compound; space group; system; functional; calculated band-gap energy [eV]
Cs2SbBrCl5; I41/amd; -; HSEsol; 0.68
BaNaB11C; P4mm, tetragonal; -; r2SCAN+rVV10; 0.20
Mg2CoNi3; R-3m; -; DFT-r2SCAN; 0.00
AgLi2F6; P42/mnm, tetragonal; -; DFT-HSE06; 2.11
TcZn6O8; Fm-3m, cubic; -; DFT-HSE06; 2.45
InCmO3; R3c, rhombohedral; -; DFT-r2SCAN; 2.38
GaCuGeP3; P2221, orthorhombic; no spin; r2SCAN+rVV10; 0.00
Fe7ReTi8; Pm-3m, cubic; -; DFT-r2SCAN; 0.00